First-principles data

r²SCAN gives a Zn atom (bonded to 5 O; 3.84 Å from the defect) at an O vacancy (charge +2; the missing O was bonded to 3 In and 1 Ga; nearest metals Ga at 2.1 Å, In at 2.3 Å, In at 2.4 Å, In at 2.5 Å and Zn at 3.1 Å) in am-InGaZnO₄ (remark: such values missed their lab check; a learned potential made the glass; includes a lasting rearrangement of the glass) a C_Q (e²qQ/h) of ⁶⁷Zn of 25.1 MHz and a quadrupolar asymmetry of 0.63.

r²SCAN+rVV10 predicts that the reaction Si-N + H2 → Si-H + H-N of one molecule with one Si-N bond in Si₂₈B₂₄N₅₄C₈H₁₀ model of amorphous SiBCN with 8 at.% hydrogen (at one 1.9 Å bond picked for a low product, with the attacked Si bonded to 3 N and 1 C, and the leaving N to 1 B and 2 Si at angles of 103° and 154° to the bond) (remark: this method missed its lab check on reaction energies; the glass is a bond-switching model; other bonds change too; this glass's gap and easiest reactions may be those of defects) has a Gibbs free energy of reaction at 25 °C with each gas at 1 bar of -1.12 eV, a Gibbs free energy of reaction at 400 °C with each gas at 1 bar of -0.60 eV and a Gibbs free energy of reaction at 900 °C with each gas at 1 bar of 0.11 eV.

LAK on r²SCAN geometries predicts that an In atom (neighbours O at 2.07, 2.14, 2.20 and 2.21 Å; H at 1.81 Å; nearest metal Zn at 2.94 Å; 1.81 Å from the defect) at interstitial H (charge -1; as H on metal; nearest metals In at 1.8 Å, Zn at 2.3 Å, Zn at 2.6 Å, Zn at 2.7 Å and In at 3.2 Å) in amorphous In-Zn-O with In:Zn = 1:1 (remark: such values missed their lab check, which had only other elements; a learned potential made the glass; usually not the lowest form at this charge) has a ¹¹⁵In nuclear quadrupole coupling constant (C_Q) of 413 MHz and a quadrupolar asymmetry of 0.28.

transition-state theory on rev-vdW-DF2//r²SCAN+rVV10 gives the reaction [C2H3O2]* + HfCp(OMe)3 → OMe* + [C2H3O2]Hf(C5H5)(OMe)2 (HfCp(OMe)3 = (cyclopentadienyl)trimethoxohafnium) at a full inhibitor layer of acetic acid (bound by AcOH + NH2* → C2H3O2* + NH3; 4.3 per nm²), less one molecule per cell, on a-Si₃N₄ with 4.3 NH₂/nm² and 4.3 NH/nm² (cell footprint 1.16 nm², gas pressure set to 10 Pa) (remark: not checked against measurements; its edge-sharing tetrahedra may be unusually reactive; one patch of a glass that a learned potential made; the slab has a lower form; with estimated vibrations) a log10 of the rate constant from the adsorbed state in s⁻¹ at 250 °C of -8.0.

PBE0-D3(BJ)//ωB97X-D3(BJ) predicts that loss of neutral OH on electron ionization of gas-phase Fe(OH) to leave Fe⁺ and 2 free electrons (remark: not checked against measurements; a ground state's spin is unsure) has a reaction threshold energy from thermochemistry at 0 K of 11.17 eV.

transition-state theory on rev-vdW-DF2//r²SCAN+rVV10 predicts that tricarbonyl(cycloheptatriene)molybdenum adsorbed on bare (111) face of copper (A = 0.88 nm² per cell) (remark: this method missed its lab check on desorption; the adsorbed molecule has a nearly broken bond) has an Arrhenius desorption activation energy of the intact molecule at 250 °C of 0.80 eV, a log10 of the rate constant for non-dissociative desorption in s⁻¹ at 150 °C of 8.8, a log10 of the rate constant for non-dissociative desorption in s⁻¹ at 250 °C of 10.7, a log10 of the rate constant for non-dissociative desorption in s⁻¹ at 350 °C of 11.9 and a log10 of the rate constant for non-dissociative desorption in s⁻¹ at 450 °C of 12.8.

r²SCAN+rVV10 predicts that a full inhibitor layer of pentanenitrile (bound by BuCN + H* → C5H10N*) on a-Al₂O₃ (7.2 OH/nm²) (grafting density 4.5 molecules/nm², 1.11 nm² simulation cell) (remark: one patch of a glass that a learned potential made; sensitive to the site; the slab has a lower form; this layer may not form) has an energy of the highest occupied electronic state of the slab with respect to the vacuum level of -5.87 eV and a lowest unoccupied state of the slab, referenced to vacuum of -1.90 eV.

PBEsol on r²SCAN geometries predicts that an additional silicon atom in the amorphous Ta₂N matrix (starting positions at the largest voids, after relaxation, mean over sites) (remark: not checked against measurements; a learned potential made the glass; the glass settled further at some sites) has an insertion energy relative to bulk Si of -0.72 eV.